{"formula": "PbSi₄GeC₄", "sg": "Cm", "xc": "N12", "ΔEf [eV/atom]": 0.35}